compound & symmetry & case & theory & remark & interstitial Cu migration barrier along the lowest-energy path [eV] \\
\hline
cubic CeTh$_{3}$O$_{8}$ & Pm$\bar{3}$m & ion: Cu, by: interstitial, directions: 1 & r²SCAN (on a learned potential's structures, which DFT didn't relax again where its forces were small, with any size correction from that potential's own relaxations) & here with no correction for the supercell's size & 1.80 \\
hexagonal RaSnO$_{3}$ & P6$_{3}$/mmc & ion: Cu, by: interstitial, directions: 1 & r²SCAN (on a learned potential's structures, which DFT didn't relax again where its forces were small, with any size correction from that potential's own relaxations) & - & 3.34 \\